Computed values

| formula | space group | method | result |
|---|---|---|---|
| Rb2KHfOF5 | I4mm, No. 107 | r2SCAN | Rb 4p orbital occupancy per atom 6.0; barycentre of the filled part of the Rb 4p band referenced to the valence band edge E_v -9.21 eV; K 3p orbital occupancy per atom 6.0; barycentre of the filled part of the K 3p band referenced to the valence band edge E_v -10.82 eV; Hf 5d orbital occupancy per atom 1.7; barycentre of the filled part of the Hf 5d band referenced to the valence band edge E_v -3.05 eV |
| C17H11NdO11 | P-1, No. 2 | r²SCAN+rVV10 | O 2p orbital occupancy per atom 4.6; barycentre of the filled part of the O 2p band referenced to the valence band edge E_v -3.74 eV |
| CaPtInGa | C2/m, No. 12 | r2SCAN | Pt 5d orbital occupancy per atom 9.1; normalized first moment of the occupied Pt 5d projected density of states about E_F -3.53 eV; In 5s orbital occupancy per atom 1.2; normalized first moment of the occupied In 5s projected density of states about E_F -5.82 eV; In 5p orbital occupancy per atom 2.4; normalized first moment of the occupied In 5p projected density of states about E_F -2.99 eV |
| Bi2SeS2 | R-3m, No. 166 | r²SCAN+rVV10 | Bi 6s orbital occupancy per atom 2.0; barycentre of the filled part of the Bi 6s band referenced to the valence band edge E_v -10.13 eV; Bi 6p orbital occupancy per atom 2.2; Se 4p orbital occupancy per atom 4.7; barycentre of the filled part of the Se 4p band referenced to the valence band edge E_v -2.17 eV; S 3p orbital occupancy per atom 4.6 |